Computed values

* Pt4PdNiGe3 (Pm): AM05 (remark: doubtful: it includes the strain energy of another functional's geometry) formation energy referenced to the Amm2 phases of Pd2Pt4Ge3 and Ni2Pt4Ge3 5.544 meV/atom